B3LYP-D4/C-PCM with no outer waters run on [Ru(C₃H₄N₂)₂(H₂O)₄]²⁺(aq), octahedral, singlet, ligand bound by 2 ring N, protonated at ring N ×2; ligand, in any protonation state: imidazole finished: bond distance between the ruthenium centre and the N donor in the ligand ring = 2.035 angstrom, r_min(Ru–O_water) = 2.140 angstrom, length of the longest ruthenium–water bond = 2.192 angstrom